DFT results

At the r2SCAN meta-GGA level, Si: silicon with 1 Pt and 3 H added, in charge state +1, structure b82d60 shows a relative energy (starting structure = 0) of -0.42 eV. According to PBEsol, HfO2: polar orthorhombic HfO2 with 2 H added, in charge state +2, structure 54b5c4 has a relative energy (starting structure = 0) of -0.41 eV.